First-principles data

r2SCAN+rVV10 run on InBi2S4Cl (C2/m), (010) face, 9.7 Å slab finished: ionization potential (IP) = 6.00 eV
GGA-PBEsol run on ZnCd2BeS4 (R3m), (11-20) face, 5.8 Å slab finished: ionization potential (IP) = 6.07 eV
GGA-PBEsol run on Pb3CdSeTe3 (Cm), (010) surface, 6.6 Å film finished: ionization potential (IP) = 4.56 eV
HSE run on AgBO2 (C2/c), (001) face, 9.5 Å slab finished: ionization potential (IP) = 7.35 eV
sX-LDA run on Al2Ga3P4Sb (Imm2), (010) face, 7.9 Å slab finished: ionization potential (IP) = 5.14 eV
r2SCAN+D3(BJ)-ATM run on KO (Cmce), (110) surface, 9.6 Å film finished: ionization potential (IP) = 2.47 eV
r²SCAN run on La2YCu3O6 (C2/m), (110) surface, 3.6 Å film finished: ionization potential (IP) = 4.13 eV
HSE run on ordered Ga0.5Al0.5Bi (R3m), (11-20) face, 4.5 Å slab finished: ionization potential (IP) = 4.87 eV
HSE run on AlWN2 (P3m1), (11-20) face, 4.5 Å slab finished: ionization potential (IP) = 3.59 eV
r²SCAN run on WMoSSe3 (Pmc21), sheet, 1 layer (remark: doubtful) finished: ionization potential (IP) = 5.70 eV
SCAN run on MoW2S4Te2, neutral molybdenum antisite on the tellurium site (next to 1 Mo and 2 W) in a sheet, simulation box of 27 atoms (remark: doubtful) finished: ionization potential (IP) = 4.21 eV
sX-LDA run on Cd2ZnBe3Se3Te3 (P31m), (10-10) face, 12.2 Å slab finished: ionization potential (IP) = 6.05 eV